Computed values

When WMo3Te2Se2S4 (space group P3m1, no. 156) is calculated with r2SCAN+rVV10, the R(450 nm) is 45 %, the R(550 nm) is 41 %, the R(633 nm) is 40 % and the R(650 nm) is 40 %.

We ran r2SCAN on intermetallic YZrRhIr (space group P4mm, no. 99) and found that its R(450 nm) is 39 %, its R(550 nm) is 45 %, its R(633 nm) is 49 % and its R(650 nm) is 50 %.

We ran r2SCAN on the lanthanum iron zinc nitride La2FeZnN (space group P4/mmm, no. 123) and found that its R(450 nm) is 54 %, its R(550 nm) is 51 %, its R(633 nm) is 54 % and its R(650 nm) is 57 %.

When intermetallic Sc6InAl5 (space group Immm, no. 71) is calculated with r2SCAN, the R(450 nm) is 54 %, the R(550 nm) is 59 %, the R(633 nm) is 61 % and the R(650 nm) is 61 %.